Calculated properties

PBEsol gives BaAg2SiS3Se (Cmm2) a formation energy of -0.89 eV per atom.

r2SCAN gives Mg₂CdZnTe₄ (No. 5) a formation energy of -0.80 eV per atom.